Calculated properties

At the DFT (r2SCAN) level, a free-standing (100) slab, 1.95 nm thick, of titanium monosilicide (space group Pnma) (slab of 24 atomic layers cleaved to leave Ti 0.86 Å above the underlying Si plane on each face) (remark: this method missed its lab check on elements' work functions) shows an electron work function of 2.88 eV. According to DFT (r2SCAN), an O atom (bonded to 3 Ga; 3.62 Å from the defect) at an O vacancy holding one H (charge +1; as H on metal; the missing O was bonded to 1 In, 1 Ga and 1 Zn; nearest metals In at 1.7 Å, Zn at 2.1 Å, Ga at 2.4 Å, In at 3.2 Å and In at 3.4 Å) in a-InGaZnO (In:Ga:Zn = 2:3:1) (remark: such values missed their lab check; a learned potential made the glass; includes a lasting rearrangement of the glass) has a C_Q(¹⁷O) of 6.02 MHz and an electric field gradient asymmetry parameter of 0.05. According to DFT (PBEsol), the band of the umbrella of CH3 bonded to N (mixed with the antisymmetric deformation of CH3 bonded to N; 7 modes per cell) at the reacting site after the step Ti(NMe2)4 → Ti(NMe2)3* + NMe2* on bare iridium (111) substrate (1.0 nm² surface cell) (remark: such values missed their lab check in r2SCAN+rVV10; the product may have lower forms) has an intensity-weighted harmonic frequency ΣI_iω_i/ΣI_i of 1355 1/cm. According to DFT (r2SCAN), the 13 O atoms (those within 4 Å of the defect) at an O vacancy (charge 0; the missing O was bonded to 1 In and 2 Zn; nearest metals Zn at 1.4 Å, Zn at 1.7 Å, In at 1.9 Å, Zn at 3.4 Å and Zn at 3.5 Å) in amorphous ternary oxide containing indium and zinc in a mole ratio of 1 to 1 (remark: not checked against measurements; a learned potential made the glass) has a mean O 1s ΔBE (initial state, same atoms, defective minus defect-free) of 0.03 eV. At the DFT (PBEsol) level, a random distribution of F on the N sublattice of ditantalum nitride (space group P-3m1) (concentration 9% on the nitrogen sublattice, 3.0 per 100 sites overall) (remark: many defects may have changed form on relaxing) shows a typical F–F NN distance of 4.35 angstrom, a typical nearest-neighbor distance from F to N of 2.95 angstrom, a typical nearest-neighbor distance from F to Ta of 2.13 angstrom, a typical N–N NN distance of 3.04 angstrom, a typical nearest-neighbor distance from N to Ta of 2.14 angstrom and a typical Ta–Ta NN distance of 2.91 angstrom. At the r2SCAN+rVV10 level, the short-circuited TiN(111)/wz-AlN(0001)/TiN(111) heterostructure with each electrode terminated by its Ti plane (8 cation planes thick, rock-salt TiN strained to fit the film, abrupt single-domain model, with 2/3 N added for each outermost cation at its top interface, polarized toward the top interface, planes counted from the interface that the polarization points away from) (remark: not checked against measurements) shows a layer-averaged cation Bader charge (cation layer 1) of 2.39 e, a layer-averaged cation Bader charge (cation layer 2) of 2.40 e, a layer-averaged cation Bader charge (cation layer 3) of 2.40 e, a layer-averaged cation Bader charge (cation layer 4) of 2.40 e, a layer-averaged cation Bader charge (cation layer 5) of 2.40 e and a layer-averaged cation Bader charge (cation layer 6) of 2.40 e. At the r2SCAN+rVV10//rev-vdW-DF2 level, Si₂H₆* dissociation into SiH₃SiH₂* and H* on the Si-terminated (112) surface of tetragonal MoSi₂ with 4.8 preadsorbed Cl atoms per nm² (supercell area of 1.24 nm²) (remark: not checked against measurements; the surface itself rearranges; the layer rearranges into a higher form than its reference, and a lower one may exist) shows a reaction energy with each species adsorbed separately of -0.51 eV. According to r2SCAN+rVV10, the reaction Si-O + H2O → Si-OH + H-O of one molecule with one Si-O bond in amorphous TiSi2O6 (at one 1.61 Å bond picked as typical, with the attacked Si bonded to 4 O, and the leaving O to 1 Si and 1 Ti at an angle of 139° to the bond) (remark: a learned potential made the glass; other bonds change too; counted from a lower form of the glass) has a ΔE_ZPE (free gas + empty glass → pre-reactive complex) of 0.06 eV. At the HSE06 on r2SCAN+rVV10 geometries level, tetragonal (P42/nmc) HfO2 with Sn on 6.25% of the cation sites (clamped to the polar phase's (001) plane at 0% biaxial strain, in its own lowest orientation, one quasi-random Hf30Sn2O64 cell) (remark: not checked against measurements; the tetragonal cell is distorted, and is tetragonal only on average) shows a computed energy gap (counting any defect levels) of 5.94 eV. At the DD-PBE0 on HSE06 geometries level, the N–F complex (N_O–F_O) in disilicon dinitride oxide (space group Cmc2₁) (charge +1, spin 1/2, about Cs symmetry, nucleus: Si with 3 N at 1.68 Å and 1 F at 1.78 Å, 3.17 Å from the atom with the most spin, mean of 2 alike) shows a Voronoi spin population of the atom of 0.000 electrons. According to r2SCAN + a Boltzmann size-effect model, Lu₂Ni₂In (space group Cmmm) (top-surface normal (011), J ∥ [100], single crystal, p = 0, b > a setting) (remark: not checked against measurements; its bulk resistivity comes from a calculation that missed its lab check) has a resistivity at 295 K for a film thickness of 5 nm of 14.5 uOhm cm, a resistivity at 295 K for a film thickness of 10 nm of 12.4 uOhm cm and a resistivity at 295 K for a film thickness of 20 nm of 11.3 uOhm cm. According to DFT (r2SCAN), an In atom (bonded to 6 O; 3.42 Å from the defect) (the lower in coupling of 2 such) at interstitial H (charge -1; as H on metal; nearest metals Ga at 1.6 Å, Ga at 2.9 Å, In at 3.4 Å, In at 3.4 Å and Ga at 3.5 Å) in amorphous ternary oxide containing indium and gallium in a mole ratio of 1 to 5 (remark: such values missed their lab check, which had only other elements; a learned potential made the glass; usually not the lowest form at this charge) has a ¹¹⁵In C_Q of -226 MHz and an electric field gradient asymmetry parameter of 0.55. According to hybrid DFT (HSE06), Zn on B's site in cubic BN (net spin 1 μB at charge 0 and 0 μB at charge -1) (remark: such values missed their lab check) has a relaxation energy in charge state 0, from the equilibrium geometry of charge state -1 of 0.34 eV, a mean number of phonons emitted (Huang–Rhys factor) on relaxing in charge state 0 from the charge -1 geometry of 3.2, an effective phonon energy at charge 0, 0/-1 configuration coordinate of 84 meV, a relaxation energy in charge state -1, from the equilibrium geometry of charge state 0 of 0.40 eV, a mean number of phonons emitted (Huang–Rhys factor) on relaxing in charge state -1 from the charge 0 geometry of 3.6 and an effective phonon energy at charge -1, 0/-1 configuration coordinate of 95 meV. At the RPBE on r2SCAN+rVV10 geometries level, a short-circuited TiN(111)/ZrO₂(001)/TiN(111) capacitor with a polar Pca2_1 film and Ti-terminated electrodes (8 cation planes thick, rock-salt TiN strained to fit the film, abrupt single-domain model, polarization counted from cubic fluorite, with 1/2 O added and 1/2 H added for each outermost cation at its top interface) (remark: not checked against measurements; a band edge is near the Fermi level in r2SCAN+rVV10, so carriers may spill into the film; electrons in the film probably pin an interface's barrier) shows a change in mean electron barrier of both interfaces on polarization reversal (P_up − P_down) of 0.22 eV. According to HSE06-D3(BJ)//r2SCAN+rVV10 with a CCSD(T) cluster correction, the etch step (*O)3Si(CH3) + H2O(g) → (*O)2Si(CH3)(OH) + *OH (H2O breaking the Si-O back bond) on α-cristobalite SiO₂(101) slab terminated by 4.9 single Si–OH groups per nm² of surface (cell area 1.63 nm²) (remark: not checked against measurements) has an adsorption energy E_ads before reaction (negative = exothermic) of -0.70 eV. According to r2SCAN ΔSCF on r2SCAN+rVV10 geometries, a Cl atom (bonded to Mo) of intact adsorbed MoCl5 on OH-terminated amorphous Al₂O₃ (7.2 OH nm⁻²) (at a coverage of 0.90/nm²) (remark: not checked against measurements; one small patch, and a learned potential made the glass; the surface is metastable, as it has a lower form) has an initial-state component of the Cl 2p3/2 binding energy shift with respect to Cl bound to H in gaseous HCl of 0.15 eV. At the r2SCAN-D4/SMD//B3LYP-D4 level, the aqueous oxidation of the Si-H bond of Si(GeH3)(SiH3)2-H (a cluster model of SiGe) by peracetic acid (3 further explicit waters, etchant at 1 mol/L, one-step oxidation) (remark: this method missed its lab check; the change with temperature is unreliable; another saddle is lower in this method) shows a log10 of the Eyring rate constant per bond (s⁻¹) at 80 °C and 1 M etchant of -2.8. According to DFT (r2SCAN), the recoil ejection of MoCl3 from the surface of single-layer MoS₂ loaded with 2.9 nm⁻² of added Cl (whole MoCl₃ group kicked along the outward surface normal, 2 Mo–S bonds to the surface, group's Mo atom 2.06 Å below the topmost atom, 1.40 nm² cell, 0 K) has a mean molybdenum-sulfur bond length to the surface before the kick of 2.40 angstrom, a mean internal Mo-Cl bond length of the group before the kick of 2.28 angstrom, an initial net Bader charge of the group of 0.32 e, a q_Bader of the kicked Mo (before the kick) of 1.59 e and an average Bader charge on the bonded S neighbours prior to recoil of -0.44 e. According to RPBE + harmonic transition-state theory on rescaled r2SCAN geometries and vibrations, S hopping between interstitial positions in platinum dialuminide (space group Fm-3m) (S_Pt at rest (Pt ejected), p(S₂) = 1 bar, infinite dilution, compound formation suppressed) (remark: not checked against measurements; the lowest interstitial has a host atom off its site, which may take a high barrier to reach; in the undisturbed crystal it would dissolve less, bind to vacancies much more strongly and perhaps move faster) has a common logarithm of the permeability coefficient in atoms per metre per second at 800 °C of 10.2. At the DFT (r2SCAN) level, vacancy-mediated Rh diffusion in zirconium mononitride (space group Fm-3m) (occupying the N lattice site, associated with a missing N atom) shows a Bader charge on Rh in the most stable configuration of -1.81 e, a μ(Rh) in the lowest-energy state of 0 μ_B, a defect relaxation volume in the ground state of 15.1 Å³ and a shortest Rh-Zr distance in the lowest-energy state of 2.46 angstrom. According to DFT (r2SCAN), Na_Ga at the perfect basal screw dislocation in gallium(III) nitride (space group P6₃mc) (Burgers vector 1/3⟨11-20⟩, line along ⟨11-20⟩, core structure: shuffle set, in the middle of a six-membered ring, one defect per 12.7 Å of line) (remark: not checked against measurements) has an ε(0/-1) − E_VBM,bulk at the core of 0.67 eV, an ε(-1/-2) − E_VBM,bulk at the core of 1.13 eV, an ε(+1/0) − E_VBM in the bulk of 0.10 eV, an ε(0/-1) − E_VBM in the bulk of 0.45 eV and an ε(-1/-2) − E_VBM in the bulk of 0.88 eV. At the PBEsol ΔSCF on r2SCAN+rVV10 geometries level, a Ta atom (in C8H19N2Ta; bonded to 2 N, and to 3 O of the surface) of the adsorbed product of the step O-H* + O-Ta(NtBu)(NEt2)2* → (O)2Ta(NtBu)(NEt2)* + HNEt2 (earlier: Ta(NtBu)(NEt2)3 binds at O-H and loses NEt2 as HNEt2) on amorphous InGaZnO4 with 6.9 OH per nm² (coverage 0.86 per nm²) (remark: its lab check passed, but had no case like this; one small patch, and a learned potential made the glass; the surface is metastable, as it has a lower form; its calibration, in a metal, may not carry over; the product may have lower forms; less sure for a transition metal in a compound) shows a Ta 4f7/2 core ionization energy (relative to the vacuum level of the surface with no adsorbate, calibrated using one experimental peak) of 28.36 eV. According to PBEsol on HSE06 geometries, a Re dopant on a Mg site (Re_Mg) in magnesia (space group Fm-3m) (charge +2, spin 3/2, about Oh symmetry, nucleus: Mg with 6 O at 2.05 to 2.15 Å, 3.04 Å from the atom with the most spin, mean of 12 alike) (remark: the isotropic part lacks core polarization) has an isotropic hyperfine constant a(²⁵Mg) of -0.82 MHz and a ²⁵Mg axial hyperfine parameter b (A∥ = a + 2b) of -0.16 MHz. According to r2SCAN-D4//ωB97X-D3(BJ), the gas-phase dissociative electron attachment e⁻ + BH(tBu)2 → BH(tBu)⁻ + tBu (remark: not checked against measurements; a ground state's spin is unsure) has a thermodynamic threshold (T = 0 K) of 3.49 eV. According to DFT (r2SCAN), a Zn atom (bonded to 5 O; to 4 O without the defect; 4.00 Å from the defect) at an O vacancy with one H 3.1 Å away (charge -1; as H on metal; the missing O was bonded to 1 In, 1 Ga and 2 Zn; the metals nearest to the vacant site are In at 1.7 Å, In at 2.1 Å, Zn at 2.2 Å, Ga at 2.7 Å and Zn at 3.2 Å) in a-InGaZnO (In:Ga:Zn = 1:1:2) (remark: not checked against measurements; a learned potential made the glass; metals trap two of the electrons, and in HSE06 such forms are almost never as stable as charge +1; includes a lasting rearrangement of the glass; without the cell's charged background, about 0.2 eV higher per unit of positive charge; with the core hole its sign may differ) has an initial-state Zn 1s binding energy relative to the average for zinc in the defect-free film of 0.10 eV and an initial-state contribution to the Zn 1s binding energy shift, referenced to the same atom with no defect present of -0.06 eV. At the rev-vdW-DF2 level, the dissociation of adsorbed SiH₂I₂ into adsorbed SiH₂I and I on the Br-covered, Si-terminated Mo₃Si(110) surface (7.4 Br nm⁻²) (supercell area of 1.35 nm²) (remark: this method missed its lab check on clean surfaces' barriers; the layer rearranges into a higher form than its reference, and a lower one may exist) shows an E_TS − E_IS, with the adsorbed reactant as initial state of 1.61 eV and a reverse activation energy relative to the separately adsorbed products of 0.62 eV. At the rev-vdW-DF2 level, the dissociation of adsorbed CO into C and O adatoms on Mo(110) with 10.7 preadsorbed F atoms per nm² (supercell area of 1.12 nm²) (remark: not checked against measurements; the layer rearranges into a higher form than its reference, and a lower one may exist; the layer has a lower arrangement that the search missed) shows a reaction energy with each species adsorbed separately of -1.82 eV. According to ωB97M-V/C-PCM//B3LYP-D4, the cleavage of the Si–C bond in SiF₃-CH₂CH₂SiH₃ (model cluster for SiC or SiCO) by aqueous HF₂⁻ (extra explicit waters: 3, etchant: 1 M, mechanism: associative) (remark: this method missed its lab check) has a ΔG_RC relative to isolated reactants (T = 25 °C) of 35.2 kJ mol⁻¹, a free energy of the Si–F bond-forming transition state TS1 relative to the isolated reactants at 25 °C of 35.2 kJ mol⁻¹, a relative free energy ΔG of the adduct IM1 at 25 °C (separated reactants taken as zero) of 5.5 kJ mol⁻¹, a relative Gibbs energy of TS2 (Si-F formation and H transfer, 25 °C, separated reactants = 0) of 37.9 kJ mol⁻¹, a free energy of intermediate 2 (an adduct) with respect to the isolated reactants at 25 °C of 36.5 kJ mol⁻¹ and a TS3 ΔG relative to infinitely separated reactants, Si-C cleavage and H transfer, 25 °C of 111.9 kJ mol⁻¹. At the level of a mean-field microkinetic model on RPBE//rev-vdW-DF2 (worse than guessing on published processes), thermal ALD growth of NiSi on Ni,Si-terminated NiSi (010) (b < a < c) with Ni(CO)₄ as the first reactant and SiH₄ as the second (doses: 10 Pa for 2 s then 100 Pa for 10 s, with 5 s purges) (remark: this model missed its lab check; growth from the precursor alone may be false; the model has no sink for the precursor's carbon, so any that stays limits growth; saturation is unsure, as dense layers rebuild the surface; unlimited, CVD-like growth from an endless supply of gas, off the film's composition) shows a net growth per cycle (GPC) of Ni at 300 °C of 0.16 atoms/nm², a net growth per cycle (GPC) of Si at 300 °C of 0.33 atoms/nm², a net growth per cycle (GPC) of Ni at 400 °C of 0.22 atoms/nm² and a net growth per cycle (GPC) of Si at 400 °C of 0.44 atoms/nm². At the hybrid DFT (HSE06) level, an O vacancy with added SH near the interface of amorphous SiO2 on amorphous InGaZnO4 (0.8 Å into the amorphous InGaZnO4 from interface 1) (remark: one site in one model; shallow levels aren't counted; the passivant doesn't stay bonded at the defect; includes a wider rearrangement of the stack; a more oxidized form may be more stable) shows a thermodynamically stable charge state with E_F at the valence band maximum of amorphous InGaZnO₄ of 6 e and a q at E_F = E_CBM of amorphous InGaZnO₄ of 1 e. At the r2SCAN ΔSCF on r2SCAN+rVV10 geometries level, an F atom (bonded to Mo, and to Ga of the surface; one of 3 alike) of intact adsorbed MoF6 on clean β-Ga₂O₃(010) surface (at a coverage of 0.73/nm²) (remark: its lab check passed, but had no case like this; the surface is metastable, as it has a lower form; partly dissociated, with a bond stretched by over 18%; at best metastable, as a reacted form is lower; a bond of the surface opens) shows a F 1s core ionization energy (relative to the vacuum level of the surface with no adsorbate, calibrated using one experimental peak) of 691.03 eV. According to hybrid DFT (HSE06), Ca on Al's site next to Hf on Al's site in wurtzite AlN (space group P63mc) (charge +1, spin 1/2, about C1 symmetry, nucleus: Al with 4 N at 1.85 to 1.94 Å, 1.94 Å from the atom with the most spin) has a ²⁷Al C_Q of 9.69 MHz, an asymmetry parameter η of 0.38, a Voronoi spin population of the atom of -0.001 electrons, an integrated s spin density inside the atomic PAW sphere of -0.002 electrons, a net p-electron spin within the atom's projector augmented-wave sphere of -0.005 electrons and a d-orbital spin population in the atom's PAW sphere of 0.003 electrons.